| formula | system | theory | remark | initial-state In 1s core-level binding energy shift relative to the In average in the defect-free film [eV] | In 1s binding energy shift without final-state effects, relative to the same atom in the absence of the defect [eV] |
|---|---|---|---|---|---|
| InGaZnO4 in the amorphous phase | In atom (bonded to 6 O; 3.56 Å from the defect) at an O vacancy (charge 0; the missing O was bonded to 1 In, 1 Ga and 2 Zn; nearest metals In at 1.7 Å, Ga at 1.7 Å, Zn at 2.4 Å, Zn at 2.8 Å and In at 3.6 Å) | r2SCAN | not checked against measurements; a learned potential made the glass; with the core hole its sign may differ | -0.30 | -0.16 |